DFT results

With r2SCAN+rVV10, we obtain for orthorhombic ZrO2 (Pca21, No. 29) with 6.25% of its cations replaced by Y, one (001) cation plane being filled before the adjacent one is started, and 1.56% of its O sites left vacant to balance the charge (tetragonal-phase-mediated homogeneous ferroelectric switching, Zr30Y2O63 supercell, zero external stress) (remark: this method missed its lab check; real films switch at far lower fields) an Ec,int from the path's maximum slope, forward direction of 5.0 MV/cm and a backward-switching intrinsic Ec, from the steepest gradient of the energy–polarization path of 4.9 MV/cm.
With r2SCAN+rVV10 with HSE06 band edges, we obtain for O_i in InAs (remark: a further charge may be stable; a lower state may be missing; this method missed its lab check) an only thermodynamically stable charge state of 0.00 e.
With DFT-r2SCAN, we obtain for a Ga atom (neighbours O at 1.86, 1.86, 1.96, 2.01 and 2.02 Å; nearest metal Ga at 2.81 Å; 2.97 Å from the defect) at interstitial H (charge +1; as a hydroxyl; nearest metals Ga at 2.4 Å, Ga at 2.5 Å, In at 2.7 Å, Ga at 2.8 Å and Ga at 3.0 Å) in amorphous InGaO_x (In/Ga = 1/5) (remark: such values missed their lab check; a learned potential made the glass) a gallium-71 quadrupolar coupling C_Q of -16.2 MHz and an EFG tensor asymmetry of 0.89.
With DFT-PBEsol, we obtain for As substituting for Si at the Σ5 (001) twist grain boundary in diamond-cubic Si (charge state 0, single solute atom in a 1.48 nm² boundary cell) (remark: not checked against measurements; a carrier is delocalized, so it depends on the cell's size) a lowest segregation energy, referenced to a substitutional site in bulk Si (negative values favour segregation) of -0.17 eV.
With DD-r2SCAN, we obtain for Te_O in α-quartz SiO2 [No. 154] (M_tot = 2 μ_B at q = +2, M_tot = 1 μ_B at q = +1, metastable state at q = +1) (remark: such values missed their lab check) a PL FWHM (0 K, electron capture, initial charge +2) of 0.56 eV and a full width at half maximum of the emission band at 0 K for hole capture at charge +1 of 0.56 eV.
Calculations on the gas-phase reaction PtCpMe3 → PtMe3 + Cp with CCSD(T)//PBE0-D3(BJ) (remark: not checked against measurements) yield a ΔH_diss(298 K) of the bond of 322.6 kJ/mol.
With harmonic transition-state theory on optB88-vdW//rev-vdW-DF2, we obtain for the loss of one H atom from adsorbed CNC(CH3)NCHO to the Ir(111) surface, leaving CNC(CH3)NCO* and H* (remark: the same calculation in rev-vdW-DF2 missed its lab check on barriers) a log10(k1/s⁻¹), forward step, T = 200 °C of 5.8, a log10(k1/s⁻¹), forward step, T = 300 °C of 7.0, a log10(k1/s⁻¹), forward step, T = 400 °C of 8.0 and a log₁₀(k_−1/s⁻¹), reverse step, per site with θ = 1 for each reacting adsorbate, T = 300 °C of 3.5.
With harmonic transition-state theory on r2SCAN+rVV10//rev-vdW-DF2, we obtain for MoO2* → MoO* + O* on Si-terminated tetragonal MoSi2(112) with 16.9 preadsorbed Si atoms/nm² (cell cross-section 1.24 nm^2) (remark: the same calculation in rev-vdW-DF2 missed its lab check on clean surfaces' barriers; the surface itself rearranges; the layer rearranges into a lower form than its reference; the layer has a lower arrangement that the search missed; the barrier may be far too high, as the path may not begin at the reactant's lowest pose; counts from the reactant's rearranged layer; no saddle was found on the path) a log10(k1/s⁻¹), forward step, T = 200 °C of -1.2, a log10(k1/s⁻¹), forward step, T = 300 °C of 1.3, a log10(k1/s⁻¹), forward step, T = 400 °C of 3.1 and a log₁₀(k_−1/s⁻¹), reverse step, per site with θ = 1 for each reacting adsorbate, T = 300 °C of 0.0.
Calculations on the gas-phase dissociative ionization e⁻ + Si(NMe2)3(NEtMe) → Si(NMe2)3 + NEtMe⁺ (rearranged) + 2 e⁻ with r2SCAN-D4//ωB97X-D3(BJ) (remark: not checked against measurements) yield an Eth (thermochemical, 0 K) of 9.16 eV.
With rev-vdW-DF2, we obtain for Al(C2H5)2(hfac) adsorbed on Al-terminated θ-CuAl2(001) (hfac: hexafluoroacetylacetonate) (remark: this method missed its lab check) an adsorption energy E_ads (negative = bound) of -2.56 eV and a reaction energy of formation from solid aluminum and the gases CH4, H2O, HF and H2 of 8.16 eV.
With r2SCAN+rVV10, we obtain for Pca2₁ ZrO2 with Lu on 3.12% and Ta on 3.12% of the cation sites (no applied stress, Zr30LuTaO64 quasirandom supercell (one configuration), homogeneous reversal via polar-spacer layer interchange) (remark: not checked against measurements; the band's highest image may be no saddle; another path to the same state is lower) a switching barrier Eb of 102.8 meV per formula unit.
With ωB97M-V//ωB97X-D3(BJ), we obtain for e + NI3 → I + NI2+ + 2e (dissociative ionization, gas phase) (remark: not checked against measurements; a ground state's spin is unsure) an Eth (thermochemical, 0 K) of 9.88 eV.
Calculations on a freestanding 0.43 nm (0001) film of TaN [No. 187] (3 atomic layers, Ta-terminated on both sides, T = 300 K, transport along [11-20]) with RPBE on rescaled r2SCAN geometries (remark: not checked against measurements; functionals differ widely on its moments) yield a ballistic Landauer conductance per width of 7.37 G₀/nm, a specific ballistic conductance Gb/A of 1.31 ×10¹⁵ S/m², a ballistic conductance per unit area normalised by its bulk value of 31.6, a conductivity relative to bulk at the same constant relaxation time of 25.9 and a relative contribution of the majority spin channel to the total ballistic conductance of 33 %.
Calculations on AlN (wurtzite), Mg content 16.7% and Ta content 8.33% of cation sites ((0001)-oriented film at -3% biaxial strain, single Al36Mg8Ta4N48 special quasirandom structure, monodomain) with DFT (LDA) (remark: not checked against measurements) yield a piezoelectric tensor element e33 of 1.27 C/m2, a piezoelectric tensor element e31 of -0.77 C/m2, a piezoelectric tensor element e15 of -0.54 C/m2 and a substrate-clamped piezoelectric coefficient (e31,f) of -1.21 C/m2.
Calculations on an isolated pair of neutral Au and Tl atoms (lowest electronic state found, positive if the Tl end is positive) with scalar-relativistic r2SCAN yield a dipole moment at R = 0.45 Å of -0.25 D, a dipole moment at R = 0.5 Å of 0.54 D, a dipole moment at R = 0.6 Å of 1.05 D, a dipole moment at R = 0.7 Å of 1.03 D, a dipole moment at R = 0.8 Å of 1.02 D and a dipole moment at R = 0.9 Å of 0.89 D.
With LAK on r2SCAN geometries, we obtain for an O atom (bonded to 3 In and 1 Zn; 3.98 Å from the defect) at an O vacancy (charge 0; the missing O was bonded to 2 In and 2 Zn; nearest metals Zn at 1.6 Å, In at 2.0 Å, Zn at 2.1 Å, In at 2.3 Å and Zn at 3.4 Å) in amorphous InZnO_x (In/Zn = 1/1) (remark: such values missed their lab check; a learned potential made the glass; it may ionize in a larger cell) a ¹⁷O quadrupolar coupling constant C_Q of -2.14 MHz.
With HISS, we obtain for an interstitial O2 molecule in amorphous InGaZnO4 of low density (5.53 g/cm³) (mean over sites beside voids) (remark: a learned potential made the glass; not checked against measurements, and a related check on crystals missed) an effective correlation energy U_eff of 0.32 eV.
With DD-r2SCAN, we obtain for the (C_O–C_O) defect complex in HfO2 [No. 29] (charge-state-specific ground-state geometry) (remark: not checked against measurements) an Ω_rel at q = 0 of 6.8 Å^3, a slope of the defect formation energy versus biaxial strain in the (001) plane (tensile positive) for charge state 0 of -374 meV/% and a strain coefficient of the formation energy for uniaxial stress along [100], tension positive, charge state q = 0 of -147 meV/%.
With detailed balance with unit sticking on rev-vdW-DF2, we obtain for Ni(iPr-amd)2 adsorbed on Al/Ni-terminated NiAl(110) (iPr-amd: N,N'-diisopropylacetamidinate) (remark: this method missed its lab check on binding energies) a log10 of the thermal desorption rate constant k_des in s⁻¹ at 200 °C of -0.2, a log10 of the thermal desorption rate constant k_des in s⁻¹ at 300 °C of 3.6 and a log10 of the thermal desorption rate constant k_des in s⁻¹ at 400 °C of 6.2.
With rev-vdW-DF2, we obtain for P in place of one Rh atom 2.3 Å below the Al/Rh-terminated RhAl(110) surface (P relaxes off the site) (remark: metastable, as a structure with a displaced host atom lies lower) a vertical offset of P above the highest atoms of the clean substrate of -1.52 Å, a distance of P from the ideal lattice position of 0.86 Å, a shortest P–Rh distance of 2.42 Å, a shortest P–Al distance of 2.52 Å, a net Bader charge of P of -0.90 e and a maximum displacement of the host atoms of 0.67 Å.
With DFT-r2SCAN, we obtain for tetragonal (P42/nmc) Hf0.5Zr0.5O2 with Er on 6.25% of the cation sites and compensating vacancies on 1.56% of the O sites (clamped to the polar phase's (001) plane at 0% biaxial strain, in its own lowest orientation, one quasi-random Hf15Zr15Er2O63 cell) (remark: the same calculation in r2SCAN+rVV10 missed its lab check; the tetragonal cell is distorted, and is tetragonal only on average; linear only in small fields) a direction-averaged clamped-strain static permittivity of 47.3, an ε⊥ at constant strain (4-fold axis in-plane) of 63.7, a minimum principal value of the static relative permittivity tensor at fixed strain of 21.2, a second-largest principal static permittivity at constant strain of 35.8 and a highest principal static relative permittivity at constant strain of 84.9.
With r2SCAN-D4//PBE0-D3(BJ), we obtain for the gas-phase reaction [SrF2]2 → 2 SrF2 (remark: not checked against measurements) a heat of dissociation at 298 K of 274.4 kJ/mol.
Calculations on Mg_i in Ge with r2SCAN with HSE06 band edges (remark: a lower state may be missing; a further charge may be stable; this method missed its lab check) yield a highest thermodynamically stable charge state of 2 e and a lowest stable net charge of 0.00 e.
With ωB97X-D3(BJ), we obtain for gaseous WO2I2 (name: diiododioxotungsten) a charge on the W atom from Hirshfeld population analysis (HPA) of 0.63 e, a Hirshfeld charge on each O atom of -0.29 e and a Hirshfeld charge on each I atom of -0.02 e.
With RPBE//rev-vdW-DF2, we obtain for the cyclic adsorbate cyclo[C(CHCH3)CHCHCHCH] on a Rh(211) slab (remark: the same calculation in rev-vdW-DF2 missed its lab check) an adsorption energy E_ads (negative = bound) of -1.77 eV and a formation energy referenced to gas-phase CH4 and H2 of 7.26 eV.
Calculations on Ta(N(CH3)2)4* → Ta(N(CH3)2)3* + N(CH3)2* on the Si-terminated TaSi2(10-12) surface with rev-vdW-DF2 (remark: this method missed its lab check) yield an activation barrier relative to the adsorbed reactant of 0.54 eV.
With rev-vdW-DF2//r2SCAN+rVV10, we obtain for HfCl4 adsorbed on a full inhibitor layer of acetic acid (bound by AcOH + OH* → C2H3O2* + H2O; 4.1 per nm²), less one molecule per cell, on OH-terminated amorphous TiO2 (4.1 OH nm⁻²) (simulation cell cross-section 1.46 nm²) (remark: not checked against measurements; one patch of a glass that a learned potential made) a molecular E_ads, negative for exothermic adsorption of -1.01 eV.
With rev-vdW-DF2//r2SCAN+rVV10, we obtain for the reaction SiH3Cl → SiH3* + Cl* on clean (100) surface of Si0.5Ge0.5 with p(2×2) ordering of buckled dimers (simulation cell cross-section 1.22 nm²) (remark: not checked against measurements; one random arrangement of the alloy) an E(adsorbed products) − E(separated reactants) of -1.40 eV.
Calculations on the elementary step Mo(CH3C(CH2)(CH3)N)_ad → Mo_ad + CH3C(CH2)(CH3)N_ad on silicon-terminated Mo3Si(110) with optB88-vdW//rev-vdW-DF2 (remark: this method puts whole depositions too far uphill) yield an energy change of the surface reaction, each species adsorbed on its own of 0.12 eV.
With DFT-r2SCAN, we obtain for an In atom (bonded to 6 O; 3.84 Å from the defect) at an O vacancy (charge 0; the missing O was bonded to 3 In and 1 Ga; nearest metals In at 1.7 Å, Ga at 1.7 Å, In at 2.6 Å, In at 2.8 Å and In at 3.5 Å) in amorphous In-Ga-Zn-O (In:Ga:Zn = 3:1:1) (remark: such values missed their lab check, which had only other elements; a learned potential made the glass) a ¹¹⁵In NQCC (C_Q) of -182 MHz and an EFG tensor asymmetry of 0.84.
Calculations on H2SO4-induced splitting of In(OH)2(H2O)-PH2 (InP model cluster) at its In–P bond under aqueous conditions (3 additional explicit water molecules, 1 M preassociated etchant, incoming ligand binds to the metal first) with ωB97M-V/C-PCM//B3LYP-D4 (remark: this method missed its lab check; the metal has fewer neighbors than in many solids, so may react far more easily than its film; the metal may hold too few waters; ωB97M-V's barriers on metals are below measured ones) yield a Gibbs free energy barrier at 25 °C (largest rise from the reactants or any preceding minimum) of 78.9 kJ/mol and a per-bond log10 TST rate (rate in s⁻¹) for 1 M preassociated etchant at T = 25 °C of -1.0.
With PBEsol ΔSCF on HSE06+D3(BJ) geometries, we obtain for an O atom (bonded to 1 H at 0.97 Å and 1 Hf at 1.93 Å with an angle of 124°; 1.4 Å into the amorphous HfO2 from the interface) in a stack of amorphous HfO2 film on a monolayer of MoS2 (remark: atoms' shifts narrowly missed their lab check; one small model of the interface) an O 1s chemical shift from the average binding energy in the bulk-like region of the amorphous HfO2 of 0.03 eV, an initial-state (IS) term of the O 1s core-level shift (CLS) with the mean line inside the amorphous HfO2 taken as zero of -0.53 eV and a final-state term of ΔEB(O 1s) relative to the mean line inside the a-HfO2 of 0.56 eV.